First-principles data

RPBE on rescaled r2SCAN geometries gives an extra Br atom in amorphous WN (in one cell, at the most stable site, with nearby atoms W 2.55, W 2.73, N 2.79, N 2.81, W 2.84, N 2.88 Å away, without zero-point energy) (remark: not checked against measurements; a most stable site has a host atom moved to another place, and a lower one may have been missed; a learned potential made the glass) a solution energy per atom at the energetically most favourable site, relative to Br2(g) of 0.56 eV.